Computed values

## germanium vacancy (V_Ge) near the interface of SiO<sub>2</sub> with (001)-oriented Si<sub>0.75</sub>Ge<sub>0.25</sub> biaxially strained to match silicon, 2.1 Å into Si<sub>0.75</sub>Ge<sub>0.25</sub> from interface no. 1, site having 1 Ge and 3 Si atoms as bonding partners
r²SCAN results
remark: one site in one model; one charge is only metastable; the defect moves or rebonds away from this site; includes a wider rearrangement of the stack; its rebonding leaves an atom further out short of a bond; the same calculation in HSE06 missed its lab check
transition level above valence band of Si0.75Ge0.25 (-1/-2): 0.85 eV

## V_Si close to the interface of Si grown pseudomorphically on Si<sub>0.75</sub>Ge<sub>0.25</sub>(001), 2.1 Å from interface 1 on the Si<sub>0.75</sub>Ge<sub>0.25</sub> side, site with 4 Si neighbors
r²SCAN results
remark: one site in one model; a nearby site is lower; a lower state of another sort isn't counted; the same calculation in HSE06 missed its lab check
transition level above valence band of Si0.75Ge0.25 (0/-1): 0.31 eV
transition level above valence band of Si0.75Ge0.25 (-1/-2): 0.40 eV

## near-interfacial Ge_i defect in a heterostructure of HfO<sub>2</sub>/SiO<sub>2</sub> on Si<sub>0.75</sub>Ge<sub>0.25</sub>(001) epitaxially strained to Si, 7.0 Å into the Si0.75Ge0.25 from interface 4, the lower (001) face of Si0.75Ge0.25 against SiO2, bonded to 2 Ge + 4 Si at charge +2, bonded to 3 Si at charge -2
r²SCAN results
remark: one site in one model; the same calculation in HSE06 missed its lab check
transition level above valence band of Si0.75Ge0.25 (+2/0): 0.14 eV